formula  symmetry  functional  remark  result
Ag2CdS2  I-42d, #122  r²SCAN+rVV10  -  mass per unit volume 5.42 g/cm³; E_hull (compound itself excluded from the hull) 96 meV per atom; crystal binding energy relative to isolated atoms 3.05 eV per atom
LiMg3Mn2Te6  P-4m2, #115  r²SCAN  the magnetic order is undecided  magnetic moment 0.75 Bohr magnetons per atom
KYSn  P4/nmm, #129  r²SCAN  -  E_f -0.52 eV per atom
NaGdIn2Br6  C2, #5  r²SCAN  -  largest atomic magnetic moment 6.98 Bohr magnetons; saturation magnetic polarisation J_s 0.21 T; ferromagnetic stabilization energy relative to the lowest competing magnetic order 0.0 meV per magnetic atom
KCr5S8  C2/m, #12  r²SCAN  -  mass per unit volume 3.55 g/cm³; E_hull (compound itself excluded from the hull) -8 meV per atom; crystal binding energy relative to isolated atoms 4.14 eV per atom
Sc4FeOsTl2  P4/mmm, #123  r²SCAN  -  E_f -0.34 eV per atom
InVO3  Pmmn, #59  HSE06  -  calculated energy band gap 2.45 eV
CuMg(OH)2F2  Fdd2, #43  r²SCAN+rVV10  -  calculated lowest direct bandgap 1.04 eV